Simulation summary

[DFT (r2SCAN)] full-Heusler Ni2ZrSn, (111)-oriented surface, Zr termination above Ni and, on the other side, Ni termination above Sn: mean surface energy = 1.80 J/m², mean tensile surface stress averaged over directions = 2.5 N/m